We ran scalar-relativistic PBE0 on an isolated neutral Se–Cs atom pair (lowest-lying state found, central collision (b = 0), energy in the centre-of-mass frame) (remark: not checked against measurements) and found that its distance of closest approach (at 1000 eV) is 0.683 Å and its distance of closest approach (at 3000 eV) is 0.4793 Å.
When an isolated neutral Cd–Hf atom pair (lowest-lying state found, central collision (b = 0), energy in the centre-of-mass frame) is calculated with scalar-relativistic Hartree-Fock (remark: not checked against measurements), the distance of closest approach (at 300 eV) is 0.965 Å, the distance of closest approach (at 1000 eV) is 0.727 Å and the distance of closest approach (at 3000 eV) is 0.535 Å.
When an isolated neutral P–Rh atom pair (lowest-lying state found, central collision (b = 0), energy in the centre-of-mass frame) is calculated with scalar-relativistic PBE0 (remark: not checked against measurements), the distance of closest approach (at 1 eV) is 1.601 Å, the distance of closest approach (at 3 eV) is 1.538 Å, the distance of closest approach (at 10 eV) is 1.406 Å, the distance of closest approach (at 30 eV) is 1.227 Å, the distance of closest approach (at 100 eV) is 0.996 Å and the distance of closest approach (at 300 eV) is 0.777 Å.
When an isolated neutral Te–I atom pair (lowest-lying state found, central collision (b = 0), energy in the centre-of-mass frame) is calculated with scalar-relativistic MP2 (remark: not checked against measurements), the distance of closest approach (at 1 eV) is 2.131 Å, the distance of closest approach (at 3 eV) is 2.039 Å, the distance of closest approach (at 10 eV) is 1.852 Å, the distance of closest approach (at 30 eV) is 1.609 Å, the distance of closest approach (at 100 eV) is 1.294 Å and the distance of closest approach (at 300 eV) is 1.019 Å.
When an isolated neutral La–Hg atom pair (lowest-lying state found, central collision (b = 0), energy in the centre-of-mass frame) is calculated with scalar-relativistic CCSD(T) (remark: not checked against measurements), the distance of closest approach (at 1000 eV) is 0.786 Å and the distance of closest approach (at 3000 eV) is 0.578 Å.
When an isolated neutral S–Te atom pair (lowest-lying state found, central collision (b = 0), energy in the centre-of-mass frame) is calculated with scalar-relativistic CCSD(T) (remark: not checked against measurements), the distance of closest approach (at 1 eV) is 1.786 Å, the distance of closest approach (at 3 eV) is 1.722 Å, the distance of closest approach (at 10 eV) is 1.583 Å, the distance of closest approach (at 30 eV) is 1.382 Å, the distance of closest approach (at 100 eV) is 1.094 Å and the distance of closest approach (at 300 eV) is 0.825 Å.
When an isolated pair of neutral Cr and Mn atoms (lowest electronic state found, head-on collision, by centre-of-mass energy) is calculated with scalar-relativistic r2SCAN (remark: not checked against measurements), the distance of closest approach (at 1000 eV) is 0.509 Å and the distance of closest approach (at 3000 eV) is 0.3456 Å.
We ran scalar-relativistic Hartree-Fock on an isolated neutral H–Bi atom pair (lowest-lying state found, central collision (b = 0), energy in the centre-of-mass frame) (remark: not checked against measurements) and found that its distance of closest approach (at 300 eV) is 0.3911 Å, its distance of closest approach (at 1000 eV) is 0.2321 Å and its distance of closest approach (at 3000 eV) is 0.1349 Å.
When an isolated neutral Se–La atom pair (lowest-lying state found, central collision (b = 0), energy in the centre-of-mass frame) is calculated with scalar-relativistic MP2 (remark: not checked against measurements), the distance of closest approach (at 1 eV) is 1.911 Å, the distance of closest approach (at 3 eV) is 1.854 Å, the distance of closest approach (at 10 eV) is 1.716 Å, the distance of closest approach (at 100 eV) is 1.213 Å, the distance of closest approach (at 300 eV) is 0.935 Å and the distance of closest approach (at 3000 eV) is 0.4812 Å.
When an isolated pair of neutral Te and La atoms (lowest electronic state found, head-on collision, by centre-of-mass energy) is calculated with scalar-relativistic MP2 (remark: not checked against measurements; less sure, as one determinant describes the pair poorly), the distance of closest approach (at 10 eV) is 1.896 Å and the distance of closest approach (at 30 eV) is 1.657 Å.
When an isolated neutral Te–Pt atom pair (lowest-lying state found, central collision (b = 0), energy in the centre-of-mass frame) is calculated with scalar-relativistic ωB97M-V (remark: not checked against measurements; lacks spin-orbit coupling, which matters here), the distance of closest approach (at 1 eV) is 1.905 Å, the distance of closest approach (at 3 eV) is 1.844 Å, the distance of closest approach (at 10 eV) is 1.706 Å, the distance of closest approach (at 30 eV) is 1.518 Å and the distance of closest approach (at 100 eV) is 1.268 Å.
We ran scalar-relativistic r2SCAN on an isolated neutral Ge–Y atom pair (lowest-lying state found, central collision (b = 0), energy in the centre-of-mass frame) (remark: not checked against measurements) and found that its distance of closest approach (at 1000 eV) is 0.614 Å and its distance of closest approach (at 3000 eV) is 0.4326 Å.
We ran scalar-relativistic ωB97M-V on an isolated neutral O–P atom pair (lowest-lying state found, central collision (b = 0), energy in the centre-of-mass frame) (remark: not checked against measurements) and found that its distance of closest approach (at 1 eV) is 1.138 Å, its distance of closest approach (at 3 eV) is 1.109 Å, its distance of closest approach (at 10 eV) is 1.035 Å, its distance of closest approach (at 30 eV) is 0.917 Å, its distance of closest approach (at 100 eV) is 0.737 Å and its distance of closest approach (at 300 eV) is 0.513 Å.
When an isolated neutral Fe–Ta atom pair (lowest-lying state found, central collision (b = 0), energy in the centre-of-mass frame) is calculated with scalar-relativistic MP2 (remark: not checked against measurements; lacks spin-orbit coupling, which matters here; far from CCSD(T), as second order isn't enough), the distance of closest approach (at 1 eV) is 1.411 Å, the distance of closest approach (at 3 eV) is 1.387 Å, the distance of closest approach (at 10 eV) is 1.324 Å and the distance of closest approach (at 30 eV) is 1.211 Å.
We ran scalar-relativistic CCSD(T) on an isolated neutral Zn–Pd atom pair (lowest-lying state found, central collision (b = 0), energy in the centre-of-mass frame) (remark: not checked against measurements) and found that its distance of closest approach (at 1000 eV) is 0.615 Å.
We ran scalar-relativistic MP2 on an isolated pair of neutral K and Xe atoms (lowest electronic state found, head-on collision, by centre-of-mass energy) (remark: not checked against measurements) and found that its distance of closest approach (at 1 eV) is 2.696 Å, its distance of closest approach (at 3 eV) is 2.351 Å, its distance of closest approach (at 10 eV) is 1.961 Å, its distance of closest approach (at 30 eV) is 1.587 Å, its distance of closest approach (at 100 eV) is 1.196 Å and its distance of closest approach (at 300 eV) is 0.882 Å.
When an isolated pair of neutral Cl and Os atoms (lowest electronic state found, head-on collision, by centre-of-mass energy) is calculated with scalar-relativistic ωB97M-V (remark: not checked against measurements), the distance of closest approach (at 300 eV) is 0.830 Å, the distance of closest approach (at 1000 eV) is 0.596 Å and the distance of closest approach (at 3000 eV) is 0.421 Å.
When an isolated neutral Li–Ir atom pair (lowest-lying state found, central collision (b = 0), energy in the centre-of-mass frame) is calculated with scalar-relativistic LDA (remark: not checked against measurements; lacks spin-orbit coupling, which matters here), the distance of closest approach (at 1 eV) is 1.462 Å, the distance of closest approach (at 3 eV) is 1.358 Å, the distance of closest approach (at 10 eV) is 1.159 Å, the distance of closest approach (at 30 eV) is 0.956 Å and the distance of closest approach (at 100 eV) is 0.731 Å.
When an isolated neutral S–Mo atom pair (lowest-lying state found, central collision (b = 0), energy in the centre-of-mass frame) is calculated with scalar-relativistic LDA (remark: not checked against measurements), the distance of closest approach (at 1000 eV) is 0.537 Å and the distance of closest approach (at 3000 eV) is 0.3661 Å.
When an isolated pair of neutral Na and Sb atoms (lowest electronic state found, head-on collision, by centre-of-mass energy) is calculated with scalar-relativistic PBE0 (remark: not checked against measurements), the distance of closest approach (at 1 eV) is 2.129 Å, the distance of closest approach (at 3 eV) is 1.937 Å, the distance of closest approach (at 10 eV) is 1.600 Å, the distance of closest approach (at 30 eV) is 1.281 Å, the distance of closest approach (at 100 eV) is 0.995 Å and the distance of closest approach (at 300 eV) is 0.756 Å.
We ran scalar-relativistic LDA on an isolated neutral H–Ge atom pair (lowest-lying state found, central collision (b = 0), energy in the centre-of-mass frame) (remark: not checked against measurements) and found that its distance of closest approach (at 1 eV) is 1.070 Å, its distance of closest approach (at 3 eV) is 1.001 Å, its distance of closest approach (at 10 eV) is 0.857 Å, its distance of closest approach (at 30 eV) is 0.667 Å, its distance of closest approach (at 100 eV) is 0.4435 Å and its distance of closest approach (at 300 eV) is 0.2887 Å.
When an isolated neutral F–Ge atom pair (lowest-lying state found, central collision (b = 0), energy in the centre-of-mass frame) is calculated with scalar-relativistic CCSD(T) (remark: not checked against measurements), the distance of closest approach (at 1 eV) is 1.307 Å, the distance of closest approach (at 3 eV) is 1.266 Å, the distance of closest approach (at 10 eV) is 1.171 Å, the distance of closest approach (at 30 eV) is 1.030 Å, the distance of closest approach (at 100 eV) is 0.831 Å and the distance of closest approach (at 300 eV) is 0.615 Å.
We ran scalar-relativistic CCSD(T) on an isolated neutral Hg–Bi atom pair (lowest-lying state found, central collision (b = 0), energy in the centre-of-mass frame) (remark: not checked against measurements) and found that its distance of closest approach (at 300 eV) is 1.083 Å.
We ran scalar-relativistic ωB97M-V on an isolated neutral Ne–Bi atom pair (lowest-lying state found, central collision (b = 0), energy in the centre-of-mass frame) (remark: not checked against measurements; lacks spin-orbit coupling, which matters here) and found that its distance of closest approach (at 1 eV) is 2.339 Å, its distance of closest approach (at 3 eV) is 1.953 Å, its distance of closest approach (at 10 eV) is 1.573 Å, its distance of closest approach (at 30 eV) is 1.299 Å and its distance of closest approach (at 100 eV) is 1.025 Å.